| formula | case | theory | remark | result |
|---|---|---|---|---|
| polar orthorhombic (Pca21) ZrO2 with Ce on 6.25% of the cation sites | (001) film at +1% biaxial strain, one quasi-random Zr30Ce2O64 cell | r2SCAN+rVV10 | - | volume per cation site 34.85 Å³; mean polar displacement of the anions from their fluorite sites 0.268 Å; mean in-plane stress (positive if tensile) 4.2 GPa |
| polar orthorhombic (Pca21) Hf0.5Zr0.5O2 with Ca on 3.12% of the cation sites and compensating vacancies on 1.56% of the O sites | (001) film at -1% biaxial strain, one quasi-random Zr16Hf15CaO63 cell, uniform polarization reversal through the tetragonal structure | r2SCAN+rVV10 | - | volume per cation site (at the transition state) 33.22 Å³; theoretical band gap (at the transition state) 4.39 eV |
| tetragonal (P42/nmc) ZrO2 with Yb on 18.8% of the cation sites and compensating vacancies on 4.69% of the O sites | stress-free, one quasi-random Zr26Yb6O61 cell | r2SCAN+rVV10 | nearer to cubic than to tetragonal | volume per cation site 33.74 Å³ |
| tetragonal (P42/nmc) phase of HfO₂ doped with Al on 6.25% of cation sites, with 1.56% of the O sites vacant for charge compensation | εxx = εyy = -2% referred to the polar phase's (001) plane, this phase's own lowest-energy orientation, one SQS realization, Hf₃₀Al₂O₆₃ | r2SCAN+rVV10 | the tetragonal cell is distorted, and is tetragonal only on average | volume per cation site 32.55 Å³; mean in-plane stress (positive if tensile) -4.7 GPa |
| wurtzite GaN alloyed with B at 6.25% of the cation sites | unstressed, one Ga₄₅B₃N₄₈ SQS, +P to −P along the lowest unconstrained path located, 48 f.u. switched | r2SCAN+rVV10 | - | volume per cation site (at the transition state) 22.35 Å³; c/a ratio (at the transition state) 1.648; theoretical band gap (at the transition state) 2.38 eV |
| sphalerite-type GaN with Zn and Zr occupying 12.5% and 12.5% of the cation sublattice, respectively | 0 GPa, Ga₃₆Zn₆Zr₆N₄₈ quasirandom supercell, single configuration | r2SCAN+rVV10 | - | volume per cation site 23.75 Å³ |
| wurtzite Al₀.₆₇Sc₀.₃₃N with substitutional Be on 6.25% of cations, charge-compensated by N vacancies on 2.08% of the N sublattice | 0 GPa, Al₂₉Sc₁₆Be₃N₄₇ quasirandom supercell, single configuration | r2SCAN+rVV10 | - | volume per cation site 22.82 Å³; c/a ratio 1.531; mean internal parameter u 0.3968 |
| polar orthorhombic (Pca21) HfO2 | (111) film at -2% biaxial strain | r2SCAN+rVV10 | - | volume per cation site 32.32 Å³; mean polar displacement of the anions from their fluorite sites 0.300 Å; mean in-plane stress (positive if tensile) -9.2 GPa |
| antipolar orthorhombic (Pbca) Hf₀.₅Zr₀.₅O₂ doped with 3.12 cat.% Ba, charge-compensated by oxygen vacancies on 1.56% of the O sites | 0 GPa, Zr₁₆Hf₁₅BaO₆₃ quasirandom supercell, single configuration | r2SCAN+rVV10 | - | volume per cation site 33.66 Å³ |
| non-polar orthorhombic (Pbcn) HfO2 with Zr on 25% of the cation sites, with the dopants filling adjacent cation planes in turn, normal to the polar phase's b axis | unstrained Hf₂₄Zr₈O₆₄ supercell | r2SCAN+rVV10 | - | volume per cation site 36.58 Å³ |
| Gd,Ge-codoped polar orthorhombic (Pca2_1) Hf₀.₅Zr₀.₅O₂ with Gd on 6.25% and Ge on 3.12% of the cation sites and compensating vacancies on 1.56% of the O sites | 0 GPa, one Zr₁₅Hf₁₄Gd₂GeO₆₃ quasirandom supercell, spatially uniform +P to −P switching, cross-plane oxygen motion through Pbcm | r2SCAN+rVV10 | 4f levels left out | volume per cation site (at the transition state) 33.11 Å³; theoretical band gap (at the transition state) 3.91 eV |
| wurtzite Al₀.₈₃Sc₀.₁₇N alloyed with La at 12.5% of the cation sites | 0 GPa, Al₃₄Sc₈La₆N₄₈ quasirandom supercell, single configuration | r2SCAN+rVV10 | - | volume per cation site 24.13 Å³; c/a ratio 1.557; mean internal parameter u 0.3902 |
| antipolar orthorhombic (Pbca) HfO₂ doped with 12.5 cat.% Er, charge-compensated by oxygen vacancies on 3.12% of the O sites | 0 GPa, Hf₂₈Er₄O₆₂ quasirandom supercell, single configuration | r2SCAN+rVV10 | - | volume per cation site 33.69 Å³ |
| Be/O co-substituted wurtzite Al₀.₆₇Sc₀.₃₃N (8.33% of cation sites Be, 8.33% of anion sites O) | 0 GPa, Al₂₈Sc₁₆Be₄N₄₄O₄ quasirandom supercell, single configuration | r2SCAN+rVV10 | - | volume per cation site 22.70 Å³; c/a ratio 1.520; mean internal parameter u 0.3986 |
| Lu-substituted polar orthorhombic HfO₂ with Lu on 18.8% of cation sites and 4.69% of the O sites vacant to compensate it | all stresses relaxed to zero, one SQS model Hf₂₆Lu₆O₆₁, homogeneous (not domain-wall) switching with polar and spacer layers swapped | r2SCAN+rVV10 | the polar phase is strongly distorted; a more distorted form of the stress-free polar phase is lower | volume per cation site (at the transition state) 33.88 Å³; theoretical band gap (at the transition state) 4.19 eV |
| tetragonal (P42/nmc) HfO2 with Mn on 3.12% of the cation sites and compensating vacancies on 1.56% of the O sites | stress-free, one quasi-random Hf31MnO63 cell | r2SCAN+rVV10 | - | volume per cation site 33.02 Å³; net spin moment of the cell (from a start with parallel spins) 5 μB |
| wurtzite AlN with Zr on 6.25% of the cation sites and compensating vacancies on 2.08% of the cation sites | (0001) film at 0% biaxial strain, one quasi-random Al44Zr3N48 cell | r2SCAN+rVV10 | - | volume per cation site 21.28 Å³; c/a ratio 1.574; mean internal parameter u 0.3876; mean in-plane stress (positive if tensile) 0.0 GPa |
| wz-GaN:Zn,Si with 25% Zn and 25% Si as percentages of all cation sites | unstressed, one Ga₂₄Zn₁₂Si₁₂N₄₈ SQS, +P to −P along the lowest unconstrained path located, 48 f.u. switched | r2SCAN+rVV10 | - | volume per cation site (at the transition state) 22.15 Å³; c/a ratio (at the transition state) 1.648; theoretical band gap (at the transition state) 1.66 eV |
| (Zn, O)-codoped zb-GaN (Zn on 8.33% of cation sites, O on 8.33% of anion sites) | 0 GPa, Ga₄₄Zn₄N₄₄O₄ quasirandom supercell, single configuration | r2SCAN+rVV10 | - | volume per cation site 22.71 Å³ |
| wurtzite Al0.67Sc0.33N with In on 16.7% of the cation sites | stress-free, one quasi-random Al24Sc16In8N48 cell, uniform polarization reversal through the layered hexagonal structure | r2SCAN+rVV10 | - | volume per cation site (at the transition state) 23.49 Å³; c/a ratio (at the transition state) 1.274; theoretical band gap (at the transition state) 2.18 eV |
| tetragonal polymorph of HfO₂ (P42/nmc) with silicon replacing 6.25% of the host cations | εxx = εyy = -1% referred to the polar phase's (001) plane, this phase's own lowest-energy orientation, one SQS realization, Hf₃₀Si₂O₆₄ | r2SCAN+rVV10 | the tetragonal cell is distorted, and is tetragonal only on average | volume per cation site 32.61 Å³; mean in-plane stress (positive if tensile) -4.3 GPa |
| polar orthorhombic (Pca21) HfO2 with Ca on 3.12% of the cation sites and compensating vacancies on 1.56% of the O sites | (001) film at +3% biaxial strain, one quasi-random Hf31CaO63 cell, uniform polarization reversal with oxygen crossing the cation planes, through Pbcm | r2SCAN+rVV10 | - | volume per cation site (at the transition state) 33.44 Å³; theoretical band gap (at the transition state) 3.34 eV |
| monoclinic ZrO₂, space group P21/c, doped with zinc (3.12% of cation sites) and containing 1.56% compensating oxygen vacancies | εxx = εyy = +2% referred to the polar phase's (111) plane, this phase's own lowest-energy orientation, one SQS realization, Zr₃₁ZnO₆₃ | r2SCAN+rVV10 | - | volume per cation site 33.96 Å³; mean in-plane stress (positive if tensile) -1.3 GPa |
| polar orthorhombic (Pca21) ZrO2 with Sr on 3.12% of the cation sites and compensating vacancies on 1.56% of the O sites | (001) film at +2% biaxial strain, one quasi-random Zr31SrO63 cell, uniform polarization reversal with oxygen crossing the cation planes, through Pbcm | r2SCAN+rVV10 | - | volume per cation site (at the transition state) 34.02 Å³; theoretical band gap (at the transition state) 3.40 eV |
| P42/nmc-phase ZrO₂ with 1.56% O-site vacancies left uncompensated | unstrained Zr₃₂O₆₃ supercell | r2SCAN+rVV10 | - | volume per cation site 33.52 Å³ |
| tetragonal (P42/nmc) phase of ZrO₂ doped with Mg on 3.12% of cation sites, with 1.56% of the O sites vacant for charge compensation | εxx = εyy = -1% referred to the polar phase's (111) plane, this phase's own lowest-energy orientation, one SQS realization, Zr₃₁MgO₆₃ | r2SCAN+rVV10 | - | volume per cation site 33.33 Å³; mean in-plane stress (positive if tensile) -1.1 GPa |
| wurtzite Al₀.₇₅Sc₀.₂₅N alloyed with La at 8.33% of the cation sites | (0001) growth plane, -2% biaxial strain, disorder represented by a single quasi-random Al₃₂Sc₁₂La₄N₄₈ supercell | r2SCAN+rVV10 | - | volume per cation site 23.40 Å³; c/a ratio 1.610; mean internal parameter u 0.3843; mean in-plane stress (positive if tensile) -6.3 GPa |
| polar orthorhombic (Pca21) HfO2 with Zn on 9.38% of the cation sites and compensating vacancies on 4.69% of the O sites | stress-free, one quasi-random Hf29Zn3O61 cell | r2SCAN+rVV10 | - | volume per cation site 32.85 Å³; mean polar displacement of the anions from their fluorite sites 0.234 Å |
| wurtzite AlN alloyed with Lu at 33.3% of the cation sites | (0001) thin film, +1% epitaxial strain, one Al₃₂Lu₁₆N₄₈ SQS supercell, lowest unconstrained path found for ferroelectric switching of 48 f.u. | r2SCAN+rVV10 | - | volume per cation site (at the transition state) 24.78 Å³; c/a ratio (at the transition state) 1.530; theoretical band gap (at the transition state) 3.17 eV |
| monoclinic (P21/c) Hf0.5Zr0.5O2 with La on 6.25% of the cation sites and compensating vacancies on 1.56% of the O sites | clamped to the polar phase's (001) plane at +1% biaxial strain, in its own lowest orientation, one quasi-random Hf15Zr15La2O63 cell | r2SCAN+rVV10 | - | volume per cation site 35.35 Å³; mean in-plane stress (positive if tensile) 3.1 GPa |
| B1-phase Al₀.₇₅Sc₀.₂₅N with Y occupying 4.17% of cation sites | 0 GPa, Al₃₄Sc₁₂Y₂N₄₈ quasirandom supercell, single configuration | r2SCAN+rVV10 | - | volume per cation site 18.74 Å³ |
| La,Gd-codoped polar orthorhombic (Pca2_1) HfO₂ with La on 6.25% and Gd on 6.25% of the cation sites and compensating vacancies on 3.12% of the O sites | all stresses relaxed to zero, one SQS model Hf₂₈La₂Gd₂O₆₂, homogeneous (not domain-wall) switching with polar and spacer layers swapped | r2SCAN+rVV10 | includes an atom's hop to another site; 4f levels left out | volume per cation site (at the transition state) 34.34 Å³; theoretical band gap (at the transition state) 4.47 eV |